At the PBEsol on r2SCAN geometries level, a Ti vacancy (in the electrode's outer plane that the polarization points towards; nearest its centre are Zr at 0.2 Å, N at 2.1 Å and N at 2.2 Å) in a stack of orthorhombic Hf0.5Zr0.5O2 between TiN(111) electrodes (remark: atoms' shifts narrowly missed their lab check; one small model of the interface; atoms move off their sites; the stack's own moments are left out) shows a defect-induced initial-state Zr 3d core-level shift for one atom 3.1 Å from the defect center of 0.24 eV and an initial-state ΔBE(N 1s) due to the defect (avg. of 2 atoms, 3.6 Å from defect center) of 0.05 eV.